DFT results

Calculations on the etch step (*O)2Si(OH)2 + H2O(g) → (*O)Si(OH)3 + *OH (H2O breaking the Si-O back bond; once the site has reacted with 1 H2O) on a-SiO2 with 4.1 surface OH sites per nm² (at the Si that starts bonded to O at 1.62, O at 1.63, O at 1.63 and O at 1.64 Å, whose 1.63 Å bond breaks, 1.45 nm² cell) with r²SCAN+rVV10 (remark: one patch of a glass that a learned potential made; one site of one small amorphous model; the surface is metastable, as it has a lower form; charges from the smooth valence density) yield a Bader charge of the reacting Si atom at the transition state of 3.23 e and a Bader charge of the reacting H atom at the transition state of 0.68 e.